At the LDA level, AlBNP (P3m1) shows a wavenumber of the lowest-lying optical phonon at the Brillouin zone centre (negative if imaginary) of 184.8 1/cm.
According to PET-OMat-S (machine-learned potential), Ta2HfN3 (P2/m) has a wavenumber of the lowest-lying optical phonon at the Brillouin zone centre (negative if imaginary) of -158.6 1/cm.
According to SevenNet-0 (machine-learned potential), Na5Pb2O6 (P-31m) has a wavenumber of the lowest-lying optical phonon at the Brillouin zone centre (negative if imaginary) of -130.2 1/cm.
According to PET-MAD-S 1.6 (machine-learned potential), NiBe (Pm-3m) ((001) in-plane biaxial strain of +1.6%) has a wavenumber of the lowest-lying optical phonon at the Brillouin zone centre (negative if imaginary) of 476.8 1/cm.
At the PBE level, β-GaCo (-3.6% uniaxial deformation along [110], cell otherwise fixed) shows a wavenumber of the lowest-lying optical phonon at the Brillouin zone centre (negative if imaginary) of 223.9 1/cm.
At the PET-OMat-S (machine-learned potential) level, Ga4YN5 (R-3m) shows a wavenumber of the lowest-lying optical phonon at the Brillouin zone centre (negative if imaginary) of -37.09 1/cm.
At the PET-OMat-S (machine-learned potential) level, Pt2Co2GeSi3 (Pm) shows a wavenumber of the lowest-lying optical phonon at the Brillouin zone centre (negative if imaginary) of 84.95 1/cm.
According to PBE, AgLiF2 (R-3m) has a wavenumber of the lowest-lying optical phonon at the Brillouin zone centre (negative if imaginary) of 88.79 1/cm, a mean electronic dielectric constant ε∞ of 3.826, a n∞ (orientational average) of 1.956 and a linear birefringence (e-ray index minus o-ray index) of -0.254.